Simulation summary

Crystal	Space group	Case	Method	Remark	Result
amorphous oxide with a metal composition of In:Ga:Zn = 4:2:3	-	Ga atom (bonded to 4 O; 3.96 Å from the defect) at interstitial H (charge -1; as H on metal; nearest metals In at 1.9 Å, In at 2.1 Å, In at 3.0 Å, Zn at 3.3 Å and Ga at 3.6 Å)	LAK on r²SCAN geometries	such values missed their lab check; a learned potential made the glass; usually not the lowest form at this charge	quadrupole coupling C_Q of ⁷¹Ga -15.0 MHz
LuPt2Si2	I4/mmm	r2SCAN structure	HSE06	-	product ρλ of resistivity and mean free path (constant mean free path, along a) 13.0 ×10⁻¹⁶ Ω m²; product ρλ of resistivity and mean free path (constant mean free path, along c) 9.00 ×10⁻¹⁶ Ω m²; product ρλ of resistivity and mean free path (constant mean free path, from the conductivity's mean over directions) 11.3 ×10⁻¹⁶ Ω m²